Calculated properties

La2NiC (No. 63), (010) face | r2SCAN (remark: on the LaC side of (010), C next to C and La, H to C) | energy of CH4's fragments side by side in r2SCAN: -2.38 eV
LiBiS2 (No. 141) | HSE06 | calculated band gap: 1.10 eV
ScNbFe3Ni (No. 160) | r2SCAN | shear modulus: 77 GPa | Young's modulus: 197 GPa
Li2Ba2AgAsTe2 (P63mc) | a fit to the RPA's screening (on r2SCAN's bands) | inverse range of the screening: 1.15 Å⁻¹
Sc5Bi4Te (No. 87), neutral vacant Te site, Te-rich conditions | r2SCAN+rVV10 | formation energy: 4.25 eV
ordered PtGe0.5Si0.5 (No. 11) | PBEsol | density: 13.10 g/cm³ | energy above competing phases: -3 meV/atom | states at Fermi level: 0.25 per eV per atom
BaIrO3 (No. 62) | r2SCAN | bulk modulus: 78 GPa
GaSiAs (Imm2), (010) surface, another cut | r2SCAN | surface energy: 0.71 J/m2
AlOF (Pnma), (001) surface | r2SCAN+rVV10 | semilocal ionisation energy: 8.79 eV | semilocal electron affinity: 2.65 eV
MnGa3 (P42/mnm) | r2SCAN | energy of the cheapest swap of two unlike atoms: 1.74 eV
Zr13Ta3N16 (Pm-3m) | r2SCAN | formation energy: -1.75 eV/atom
SrBi2O4 (No. 12) | G0W0@r2SCAN (with r2SCAN's spin-orbit coupling added) | calculated least direct gap by G0W0 with spin-orbit coupling: 4.14 eV | calculated excess of the least direct gap over the band gap by G0W0 with spin-orbit coupling: 0.10 eV